DFT results

With harmonic transition-state theory on rev-vdW-DF2, we obtain for the reaction HfCp(NH)Cl* → HfCp(NH)* + Cl* on Hf/N-terminated HfN(100) (remark: this method missed its lab check on barriers) a log10 of the forward rate constant in s⁻¹ (200 °C) of 4.7, a log10 of the forward rate constant in s⁻¹ (300 °C) of 6.1, a log10 of the forward rate constant in s⁻¹ (400 °C) of 7.1 and a log10 of the backward rate constant in s⁻¹ (300 °C, per site at unit coverages) of 8.0.
Calculations on the reaction Ir(CH2CHCHCH2)(Cp)* + H* → Ir(CH2CHCHCH2)* + CpH* on Ir(100) with harmonic transition-state theory on r2SCAN+rVV10//rev-vdW-DF2 (remark: the same calculation in rev-vdW-DF2 missed its lab check on barriers; the path may rise further; only an estimate, as no saddle converged) yield a log10 of the forward rate constant in s⁻¹ (200 °C, per site at unit coverages) of 3.6, a log10 of the forward rate constant in s⁻¹ (300 °C, per site at unit coverages) of 5.2, a log10 of the forward rate constant in s⁻¹ (400 °C, per site at unit coverages) of 6.2 and a log10 of the backward rate constant in s⁻¹ (300 °C, per site at unit coverages) of -25.7.
With harmonic transition-state theory on rev-vdW-DF2, we obtain for CH3CH(CH3)OH(ad) → CH3CH(CH3)O(ad) + H(ad) on EtCp/Mo(110) (EtCp precoverage 2.3 × 10¹⁴ cm⁻²) (1.75 nm² cell) (remark: this method missed its lab check on clean surfaces' barriers; may be too fast, as any rise to the separated fragments isn't counted) a log10 of the forward rate constant in s⁻¹ (200 °C) of 11.8, a log10 of the forward rate constant in s⁻¹ (300 °C) of 12.0 and a log10 of the forward rate constant in s⁻¹ (400 °C) of 12.1.
Calculations on the reaction HCOOH* → HCO* + OH* on Ru(10-15) precovered with 2.4 Me-amd per nm² (1.69 nm² cell, Me-amd: N,N'-dimethylacetamidinate) with harmonic transition-state theory on RPBE//rev-vdW-DF2 (remark: the reactant is unbound in this method, so this means little) yield a log10 of the forward rate constant in s⁻¹ (200 °C) of 4.7, a log10 of the forward rate constant in s⁻¹ (300 °C) of 6.0 and a log10 of the forward rate constant in s⁻¹ (400 °C) of 6.9.
Calculations on the reaction AlH3(N(CH3)3)* → AlH2(N(CH3)3)* + H* on Al/Ni-terminated NiAl(110) precovered with 0.6 iPr-amd per nm² (1.64 nm² cell, iPr-amd: N,N'-diisopropylacetamidinate) with harmonic transition-state theory on rev-vdW-DF2 (remark: this method missed its lab check on clean surfaces' barriers; may be too fast, as any rise to the separated fragments isn't counted) yield a log10 of the forward rate constant in s⁻¹ (200 °C) of 12.6, a log10 of the forward rate constant in s⁻¹ (300 °C) of 12.7, a log10 of the forward rate constant in s⁻¹ (400 °C) of 12.8 and a log10 of the reaction probability per collision from the gas (300 °C, if the layer doesn't block it) of 0.0.
With harmonic transition-state theory on rev-vdW-DF2, we obtain for RuCl2(CO)3(ads) → RuCl2(CO)2(ads) + CO(ads) on RuAl(100) (Al termination, Al precoverage 14.9 nm⁻²) (1.07 nm² cell) (remark: this method missed its lab check on clean surfaces' barriers; it may split as it lands; the layer is metastable; only an estimate, as no saddle converged; may be too fast, as any rise to the separated fragments isn't counted; further bonds break past the saddle) a log10 of the forward rate constant in s⁻¹ (200 °C) of 3.9, a log10 of the forward rate constant in s⁻¹ (300 °C) of 5.5 and a log10 of the forward rate constant in s⁻¹ (400 °C) of 6.6.
Calculations on the reaction RhO(Cp)* → RhO* + (Cp)* on Rh(100) with harmonic transition-state theory on RPBE//rev-vdW-DF2 (remark: a bond is so stretched that an adsorbate may be little more than its pieces) yield a log10 of the forward rate constant in s⁻¹ (200 °C) of 4.8, a log10 of the forward rate constant in s⁻¹ (300 °C) of 6.1 and a log10 of the forward rate constant in s⁻¹ (400 °C) of 7.1.
With harmonic transition-state theory on r2SCAN+rVV10//rev-vdW-DF2, we obtain for the reaction SiH3Cl* → SiH2Cl* + H* on Ni-terminated δ-Ni2Si(100) (axes b < a < c) precovered with 5.7 Cl per nm² (1.05 nm² cell) (remark: the same calculation in rev-vdW-DF2 missed its lab check on clean surfaces' barriers; the layer rearranges into a higher form than its reference, and a lower one may exist; the barrier may be too high, as the path starts above the reactants' lowest state) a log10 of the forward rate constant in s⁻¹ (200 °C) of 9.0, a log10 of the forward rate constant in s⁻¹ (300 °C) of 9.7 and a log10 of the forward rate constant in s⁻¹ (400 °C) of 10.2.